DFT results

| compound | symmetry | theory | result |
|---|---|---|---|
| Ag₂Au₈Ge | P4/mmm, tetragonal | r2SCAN meta-GGA | imaginary dielectric function ε2 (interband only) at 3 eV 6.9; imaginary dielectric function ε2 (interband only) at 5 eV 4.7 |
| saltonseaite (K₃NaMnCl₆) | - | HSE06 hybrid DFT | max abs(m) in Mn atomic spheres 4.50 μB |
| Rb₂CoF₄ | I4/mmm, tetragonal | r2SCAN+U | cell volume per atom 16.8 Å^3/atom |
| ScZr2Zn | I4/mmm | r2SCAN meta-GGA | electronic density of states at the Fermi level N(EF) 0.75 per eV per atom |
| Ca₉Y₃Co₄O₂₄ | P1, triclinic | r2SCAN+U | Co–O nearest-neighbor distance 1.77 Å; Y–O nearest-neighbor distance 2.29 Å; Ca–O nearest-neighbor distance 2.30 Å |
| Mg₄TiIn₅ | P4/mmm, tetragonal | r2SCAN meta-GGA | net spin moment 0.00 μ_B/atom |
| C₁₂H₂₀N₂O | P2₁, monoclinic | r2SCAN+rVV10 shifted to the HSE06 gap | refractive index at 589 nm in a direction 19° from the a axis 1.62; nb(589 nm) 1.72; n(589 nm) at 34° from c 1.84 |
| MnCo₅Pt₆ | P2/m, monoclinic | r2SCAN meta-GGA | bandgap calculated with spin–orbit coupling (SOC) 0.00 eV |